First-principles data

Al4Ga29In3N36:Hg was studied in VASP (PBE+U), where its barrier to hole capture equals 0.377 eV and its radiative electron capture coefficient equals 0.267 10⁻¹³ cm³/s.
Within r²SCAN+rVV10, LaTaO2F4 (I4/m) is found to have an energy of formation of -3.88 eV per atom.